First-principles data

formula, symmetry, case, method, remark, E_surf [J/m²]
Au4TiMg, Cmmm, "(010)-oriented surface, 8.6 Å film", WC, doubtful: it includes the strain energy of another functional's geometry, 1.98
Bi2CuU, P4/nmm, "(100)-oriented surface, 9.0 Å film", DFT-HSE06, not the ground state; doubtful: it includes the strain energy of another functional's geometry, 0.52
Tl2WBr6, I4/m, "(101) surface, 17.6 Å film", PET-OMAD-S (machine-learned potential), -, 0.07
Rh3W, Pmmn, "(001)-oriented surface, 9.5 Å film", HSEsol, doubtful: it includes the strain energy of another functional's geometry, 2.95